compound, space group, functional, result
Pd8Cu2Al, No. 12, DFT (r2SCAN), field gradient Vzz (Cu) -0.70 ×10²¹ V/m²; field gradient's asymmetry (Cu) 0.51; quadrupole coupling size (Cu) 3.71 MHz; highest NQR line (Cu) 1.94 MHz; field gradient Vzz (Al) 0.52 ×10²¹ V/m²; field gradient's asymmetry (Al) 0.37
Rb2ZnSnSe4, I-42m, r2SCAN+rVV10, volume 28.6 Å³ per atom